Simulation summary

Crystal & Case & Method & Remark & XPS chemical shift ΔE_b of the In 3d level relative to its mean in the defect-free film [eV] \\
\hline
amorphous InGaZnO4 of low density (4.75 g/cm³) & In atom (neighbours O at 2.09, 2.10, 2.12, 2.13 and 2.13 Å; nearest metal Ga at 3.19 Å), defect-free, quenched sample 3 & LAK ΔSCF on r2SCAN geometries & not checked against measurements; a learned potential made the glass & -0.35 \\
In2O3 in the amorphous phase & In atom (with a share of the trapped electrons; neighbours O at 2.14, 2.15, 2.17, 2.18 and 2.27 Å; nearest metal In at 3.12 Å; 2.39 Å from the defect) at an O vacancy (charge 0; the missing O was bonded to 3 In; nearest metals In at 1.9 Å, In at 2.4 Å, In at 3.1 Å, In at 3.7 Å and In at 3.8 Å) & r2SCAN ΔSCF & not checked against measurements; a learned potential made the glass; the structure isn't a minimum in HSE06; it may ionize in a larger cell; includes a lasting rearrangement of the glass & -0.12 \\